In$_{3}$Pt$_{2}$Y$_{2}$(001) (C2/m), 6.8 Å film; r2SCAN+SOC; calculated band gap: 0.0 eV
BiGa$_{5}$Sr$_{5}$ (P-6m2), neutral V$_{Sr}$ defect (14-fold site), 33-atom cell; r²SCAN; mean outward shift of the defect site's first shell of neighbours: -0.130 Å; largest shift of a host atom: 0.703 Å